First-principles data

orthorhombic PtRbSi (#64) by r2SCAN meta-GGA → atomic volume 29.1 A^3/atom